Computed values

Calculations on a Ga atom (neighbours O at 1.83, 1.83 and 1.87 Å; H at 1.62 Å; nearest metal Ga at 3.03 Å; 1.62 Å from the defect) at an O vacancy holding one H (charge -1; as H on metal; the missing O was bonded to 2 In and 1 Ga; nearest metals Ga at 1.8 Å, In at 2.2 Å, In at 2.5 Å, Ga at 3.2 Å and In at 3.5 Å) in InGaZnO4 (amorphous, low density, 5.24 g/cm³) with HSE06 on r²SCAN geometries (remark: such values missed their lab check; a learned potential made the glass; metals trap two of the electrons, and in HSE06 such forms are almost never as stable as charge +1; includes a lasting rearrangement of the glass) yield a quadrupole coupling C_Q of ⁷¹Ga of 10.1 MHz and a field-gradient asymmetry η of 0.41.